Crystal & Space group & System & Theory & Remark & Result \\
\hline
NaCl-type MgO–ZnO superlattice with (001) orientation & - & 2 and 2 cation planes in turn, stress-free, space group P4/nmm & r²SCAN+rVV10 & not checked against measurements & fractional contribution of oxygen to the valence band edge 0.67; fractional contribution of zinc to the valence band edge 0.33; zinc character of the conduction-band-edge states 0.48; oxygen character of the conduction-band-edge states 0.44; magnesium character of the conduction-band-edge states 0.09 \\
NiAl & Pm-3m & Mn-O pair (Mn on Al's site and O off-centre on a vacant Ni site), CsCl type structure, 108-site supercell, 3.24 Å apart, on lattice sites 2.48 Å apart, sharing 1 host neighbour, O beside 4 Al and 1 Ni & r²SCAN & - & local magnetic moment on Mn 3.86 Bohr magnetons; local magnetic moment on O 0.00 Bohr magnetons \\
excess Mo atom in borophosphosilicate glass with B/Si = 3/14 and P/Si = 2/14 & - & charge 0, mean over cells' lowest sites & r²SCAN & the glass is a bond-switching model & net atomic charge of Mo from Bader analysis 2.09 e; net spin magnetization 0.0 Bohr magnetons \\
layered hexagonal (held flat) BeO with Zn on 33.3% of the cation sites & - & stress-free, one quasi-random Be32Zn16O48 cell & r²SCAN+rVV10 & - & effective coordination number of beryllium 3.0; mean bond length around Be 1.592 Å; effective coordination number of zinc 3.4; mean bond length around Zn 1.908 Å; effective coordination number of oxygen 2.5; mean bond length around O 1.621 Å \\
aniline adsorbed on bare 4H-SiC(11-20) & - & coverage 0.93 per nm², intact & RPBE-D3//r²SCAN+rVV10 & the same calculation in r2SCAN+rVV10 missed its lab check & ΔE$_{ads}$ (negative means binding) -3.94 eV \\
Ga$_{2}$O$_{3}$ in the amorphous phase & - & O atom (bonded to 3 Ga; 3.84 Å from the defect) at an O vacancy holding one H (charge +1; as H on metal; the missing O was bonded to 3 Ga; nearest metals Ga at 1.7 Å, Ga at 1.9 Å, Ga at 2.3 Å, Ga at 3.0 Å and Ga at 3.7 Å) & LAK on r²SCAN geometries & such values missed their lab check; a learned potential made the glass & ¹⁷O quadrupolar coupling constant C_Q 5.20 MHz \\
amorphous Ga-Zn-O with Ga:Zn = 1:5 & - & O atom (bonded to 4 Zn; 2.91 Å from the defect) at an O vacancy (charge 0; the missing O was bonded to 1 Ga and 3 Zn; nearest metals Zn at 1.4 Å, Zn at 1.8 Å, Zn at 1.9 Å, Ga at 3.0 Å and Zn at 3.4 Å) & r²SCAN & such values missed their lab check; a learned potential made the glass; includes a lasting rearrangement of the glass & ¹⁷O quadrupolar coupling constant C_Q 0.73 MHz; asymmetry η$_{Q}$ of the quadrupole coupling tensor 0.56 \\
initially clean ZrN(100) after adsorption of 2.4 S atoms per nm² & - & reaction H2S(g) → S(surface) + H2(g), 0.84 nm² cell & RPBE//r²SCAN+rVV10 & not checked against measurements & mean differential reaction energy over the range from zero to this coverage -1.06 eV \\
amorphous In-Ga-O with In:Ga = 3:1 & - & O atom (bonded to 3 In and 1 Ga; 3.44 Å from the defect) at an O vacancy (charge +2; the missing O was bonded to 3 In and 1 Ga; nearest metals In at 1.9 Å, In at 2.2 Å, Ga at 2.4 Å, In at 2.6 Å and In at 3.3 Å) & r²SCAN & such values missed their lab check; a learned potential made the glass & ¹⁷O quadrupolar coupling constant C_Q 2.63 MHz; asymmetry η$_{Q}$ of the quadrupole coupling tensor 0.77 \\
freestanding (111)-oriented Hf$_{0.5}$Zr$_{0.5}$O$_{2}$ thin film 5 cation layers thick, cut from the ferroelectric orthorhombic Pca2_1 phase & - & polar axis c, Hf and Zr in alternate planes, with 4 H2O taken up on each face and 1 × (H⁺ taken off on the positive face and H⁺ added on the negative face) per 45 Å² cell & LDA on r²SCAN+rVV10 geometries & not checked against measurements; some molecules are loosely bound and turn easily; sensitive to the arrangement of H & vacuum level (VL) offset of the +P face with respect to the −P face 0.96 eV \\
Au substituted at the Hf position in non-crystalline Hf$_{41}$Si$_{11}$N$_{48}$ & - & mean over sites & r²SCAN & not checked against measurements; a learned potential made the glass; some hops differ from the host atom's; some hops end in hardly any well; sites were chosen for an easy hop of the host's atom & Q − Q$_{self}$ for the vacancy hop, with Hf as the self-diffusing atom (barrier difference less binding) -0.66 eV \\
monoclinic HfO$_{2}$ & - & complex of a S atom occupying an O lattice site and a Sr atom occupying a Hf lattice site, charge -1, spin 1/2, on the O site with 3 Hf at a mean 2.08 Å, about C1 symmetry, nucleus: O with 4 Hf at 2.14 to 2.29 Å, 2.91 Å from the atom with the most spin & HSE06 & this charge is never the stable one & a$_{iso}$(¹⁷O) -6.28 MHz; anisotropic ¹⁷O hyperfine coupling constant b (A∥ = a + 2b) -2.14 MHz; electric quadrupole interaction constant eQV_zz/h of O-17 -1.02 MHz; asymmetry of the EFG tensor 0.39; spin density integrated over the atom's Voronoi cell 0.013 electrons; l = 0 projected spin population in the atom's PAW sphere 0.001 electrons \\